1. BaSrMn2O5 (P4/mmm): r2SCAN+U √⟨u_c²⟩ of Ba at 298 K 0.085 Å, rms thermal displacement of Ba atoms normal to the c axis at 298 K 0.069 Å, √⟨u_c²⟩ of Sr at 298 K 0.070 Å, rms thermal displacement of Sr atoms normal to the c axis at 298 K 0.067 Å, √⟨u_c²⟩ of Mn at 298 K 0.062 Å, rms thermal displacement of Mn atoms normal to the c axis at 298 K 0.056 Å